According to HSE06 on r²SCAN geometries, an O atom (bonded to 1 In, 1 Ga and 2 Zn; 3.46 Å from the defect) at interstitial H (charge -1; as H on metal; nearest metals Zn at 1.6 Å, Zn at 1.7 Å, Zn at 2.8 Å, Zn at 2.8 Å and Ga at 3.0 Å) in amorphous InGaZnO_x (In/Ga/Zn molar ratio 2/1/3) (remark: such values missed their lab check; a learned potential made the glass; usually not the lowest form at this charge) has a ¹⁷O C_Q of 1.58 MHz.
According to HSE06 on r²SCAN geometries, an O atom (bonded to 4 Zn; 3.65 Å from the defect) at an O vacancy (charge +2; the missing O was bonded to 4 Zn; nearest metals Zn at 1.7 Å, Zn at 2.4 Å, Zn at 2.7 Å, Zn at 2.9 Å and In at 3.1 Å) in amorphous In-Zn oxide (In:Zn = 1:5) (remark: such values missed their lab check; a learned potential made the glass; includes a lasting rearrangement of the glass; the sign means little, as η is near 1) has a ¹⁷O C_Q of 1.65 MHz.
At the DFT (r2SCAN) level, an O atom (bonded to 1 In, 1 Ga and 1 Zn; 2.79 Å from the defect) at an O vacancy with one H 3.0 Å away (charge -1; as H on metal; the missing O was bonded to 1 In and 2 Zn; the metals nearest to the vacant site are In at 1.5 Å, Zn at 1.7 Å, Zn at 2.6 Å, Ga at 3.1 Å and Zn at 3.1 Å) in amorphous InGaZnO_x (In/Ga/Zn molar ratio 1/1/4) (remark: such values missed their lab check; a learned potential made the glass; metals trap two of the electrons, and in HSE06 such forms are almost never as stable as charge +1) shows a ¹⁷O C_Q of 4.18 MHz and a η (EFG) of 0.43.
At the LAK on r²SCAN geometries level, an O atom (bonded to 3 In; 2.88 Å from the defect) at an O vacancy holding one H (charge -1; as H on metal; the missing O was bonded to 2 In and 1 Ga; nearest metals Ga at 1.8 Å, In at 2.0 Å, In at 2.4 Å, In at 3.4 Å and In at 3.5 Å) in a-In-Ga-O (cation ratio In:Ga = 2:1) (remark: such values missed their lab check; a learned potential made the glass; it may ionize in a larger cell; metals trap two of the electrons, and in HSE06 such forms are almost never as stable as charge +1; includes a lasting rearrangement of the glass) shows a ¹⁷O C_Q of 4.46 MHz.
At the HSE06 on r²SCAN geometries level, an O atom (bonded to 3 In and 1 Zn; 3.09 Å from the defect) at interstitial H (charge -1; as a hydroxyl; nearest metals Zn at 2.5 Å, In at 2.7 Å, In at 2.9 Å, In at 2.9 Å and In at 3.1 Å) in a-In-Zn-O (cation ratio In:Zn = 5:1) (remark: such values missed their lab check; a learned potential made the glass; it may ionize in a larger cell; metals trap two of the electrons, and in HSE06 such forms are almost never as stable as charge +1; includes a lasting rearrangement of the glass) shows a ¹⁷O C_Q of -1.88 MHz.
At the DFT (r2SCAN) level, an O atom (bonded to 2 In and 2 Ga; to 2 In and 1 Ga without the defect; 3.13 Å from the defect) at interstitial H (charge +1; as a hydroxyl; nearest metals Zn at 2.3 Å, In at 2.6 Å, Ga at 2.8 Å, Zn at 2.9 Å and Ga at 2.9 Å) in amorphous InGaZnO_x (In/Ga/Zn molar ratio 1/3/2) (remark: such values missed their lab check; a learned potential made the glass; includes a lasting rearrangement of the glass) shows a ¹⁷O C_Q of 2.14 MHz and a η (EFG) of 0.20.
According to LAK on r²SCAN geometries, an O atom (neighbours Zn at 2.03 Å (which has 4 O), In at 2.18 Å (4 O), In at 2.42 Å (5 O), In at 2.42 Å (6 O); 2.07 Å from the defect) at an O vacancy (charge +2; the missing O was bonded to 1 In and 2 Zn; nearest metals Zn at 2.0 Å, Zn at 2.1 Å, In at 2.2 Å, Zn at 3.4 Å and Zn at 3.6 Å) in a-In-Zn-O (cation ratio In:Zn = 1:1) (remark: such values missed their lab check; a learned potential made the glass) has a ¹⁷O C_Q of 3.91 MHz and a η (EFG) of 0.73.
At the LAK on r²SCAN geometries level, an O atom (bonded to 3 In and 1 Ga; to 3 In without the defect; 2.64 Å from the defect) at an O vacancy holding one H (charge -1; as H on metal; the missing O was bonded to 3 In and 1 Ga; nearest metals In at 2.2 Å, In at 2.6 Å, Ga at 2.7 Å, In at 2.8 Å and In at 3.3 Å) in amorphous In-Ga-Zn oxide (In:Ga:Zn = 5:1:6) (remark: such values missed their lab check; a learned potential made the glass; it may ionize in a larger cell; metals trap two of the electrons, and in HSE06 such forms are almost never as stable as charge +1) shows a ¹⁷O C_Q of 2.45 MHz.
At the DFT (r2SCAN) level, an O atom (bonded to 2 In, 1 Ga and 1 Zn; 3.23 Å from the defect) at an O vacancy with one H 4.3 Å away (charge +1; as H on metal; the missing O was bonded to 3 Ga and 1 Zn; the metals nearest to the vacant site are Ga at 2.1 Å, Zn at 2.2 Å, Ga at 2.4 Å, Ga at 2.5 Å and Ga at 3.1 Å) in low-density a-InGaZnO$_{4}$ model with ρ = 5.53 g·cm⁻³ (remark: such values missed their lab check; a learned potential made the glass; the structure isn't a minimum in HSE06) shows a ¹⁷O C_Q of 3.54 MHz and a η (EFG) of 0.88.
At the DFT (r2SCAN) level, an O atom (bonded to 4 In; 3.02 Å from the defect) at an O vacancy with one H 2.6 Å away (charge -1; as H on metal; the missing O was bonded to 4 In; the metals nearest to the vacant site are In at 1.8 Å, In at 2.1 Å, In at 2.3 Å, In at 3.0 Å and In at 3.9 Å) in In$_{2}$O$_{3}$ in the amorphous phase (remark: such values missed their lab check; a learned potential made the glass; it may ionize in a larger cell; metals trap two of the electrons, and in HSE06 such forms are almost never as stable as charge +1) shows a ¹⁷O C_Q of 5.43 MHz and a η (EFG) of 0.50.
At the DFT (r2SCAN) level, an O atom (bonded to 2 Ga and 1 Zn; 3.51 Å from the defect) at interstitial H (charge +1; as a hydroxyl; nearest metals Ga at 2.4 Å, Zn at 2.6 Å, Zn at 2.6 Å, Ga at 2.6 Å and Zn at 2.7 Å) in amorphous Ga-Zn oxide (Ga:Zn = 1:1) (remark: such values missed their lab check; a learned potential made the glass) shows a ¹⁷O C_Q of 5.40 MHz and a η (EFG) of 0.37.
At the LAK on r²SCAN geometries level, an O atom (of a hydroxyl; neighbours Ga at 1.97 Å (which has 4 O), Ga at 2.22 Å (5 O), Zn at 2.22 Å (5 O); H at 0.972 Å; 0.97 Å from the defect) at interstitial H (charge -1; as a hydroxyl; nearest metals Ga at 2.2 Å, Zn at 2.5 Å, Ga at 2.5 Å, Ga at 2.7 Å and Ga at 3.1 Å) in a-Ga-Zn-O (cation ratio Ga:Zn = 5:1) (remark: such values missed their lab check; a learned potential made the glass; metals trap two of the electrons; includes a lasting rearrangement of the glass; the sign means little, as η is near 1) shows a ¹⁷O C_Q of -5.24 MHz and a η (EFG) of 0.89.